Calculated properties

I4/mmm WSi2(101) on Fd-3m La2Zr2O7(110) by r2SCAN+rVV10 -> shortest distance across 1.72 Å, interface dipole 2.34 eV